{"formula": "GaCo2Ti", "sg": "Fm-3m, No. 225", "case": "scandium-on-titanium substitution, 1 out of 8", "xc": "PBEsol", "DOS within ~0.4 eV of EF [states/eV per atom]": 0.577, "spin polarisation of the electronic states near the Fermi level [%]": 38.25, "total spin moment per cell [μB]": 6.875, "largest local magnetic moment (spin contribution) [μB]": 0.532}
{"formula": "Sr4Mg4GaSn3", "sg": "Pm", "xc": "r2SCAN", "DOS within ~0.4 eV of EF [states/eV per atom]": 0.307, "excess enthalpy over a mechanical mixture of Pnma SrMgSn and Pnma SrMgGa [meV per atom]": 4.996}
{"formula": "Ga2AgLa2", "sg": "C2/m, No. 12", "case": "neutral lanthanum antisite on the silver site, 30 atoms per supercell", "xc": "HSE06", "DOS within ~0.4 eV of EF [states/eV per atom]": 0.622}
{"formula": "Zr4C3O", "sg": "Cmmm", "case": "P substituting for O, 1 in 4", "xc": "HSE06", "DOS within ~0.4 eV of EF [states/eV per atom]": 0.200}
{"formula": "eta2-AlCu", "sg": "C2/m", "xc": "PBEsol", "DOS within ~0.4 eV of EF [states/eV per atom]": 0.207}
{"formula": "Mg3Pd4Sb", "sg": "R-3m", "case": "Bi substituting for Sb, 1 in 4", "xc": "PBEsol", "DOS within ~0.4 eV of EF [states/eV per atom]": 0.323}
{"formula": "ordered ZrIn0.5Al0.5", "sg": "I-4m2, No. 119", "case": "cadmium-on-indium substitution, dopant: Cd, 20%", "xc": "LDA", "DOS within ~0.4 eV of EF [states/eV per atom]": 0.700}
{"formula": "HfPtPd2", "sg": "P4/mmm", "xc": "rMS-RPBEl", "DOS within ~0.4 eV of EF [states/eV per atom]": 0.259}
{"formula": "Zn2Ag10Ba", "sg": "P-1, No. 2", "case": "neutral silver vacancy (site 5 of 6), 26 atoms per supercell", "xc": "HSE06", "DOS within ~0.4 eV of EF [states/eV per atom]": 0.292}
{"formula": "MgRhCo2C", "sg": "Pmmm", "xc": "HISS", "remark": "doubtful: the cells may be in different spin or electronic states, so their differences needn't come from the stated change", "DOS within ~0.4 eV of EF [states/eV per atom]": 0.246, "spin polarisation of the electronic states near the Fermi level [%]": -3.64, "largest local magnetic moment (spin contribution) [μB]": 1.883}
{"formula": "Sn5Ge2Si5", "sg": "Pm", "case": "Bi substituting for Sn (next to 1 Ge and 3 Sn), 1 in 10", "xc": "HSE06", "DOS within ~0.4 eV of EF [states/eV per atom]": 0.161}
{"formula": "MnFe4", "sg": "R-3m", "case": "Zn substituting for Mn, 1 in 7", "xc": "HSE06", "DOS within ~0.4 eV of EF [states/eV per atom]": 0.389, "spin polarisation of the electronic states near the Fermi level [%]": -55.35, "total spin moment per cell [μB]": 97.13, "largest local magnetic moment (spin contribution) [μB]": 3.550}